Calculated properties

formula  space group  functional  absorptive part ε_2 of the interband dielectric function averaged from 800 to 2500 nm
monoclinic As2InSe3Y6  C2/m  r2SCAN+rVV10  14
tetragonal AlAu4La2Si3  P-4m2  r2SCAN  21
LaNiIr  C2/m  r2SCAN  41
tetragonal Ge4Ir4LaSr  P4/mmm  r2SCAN  16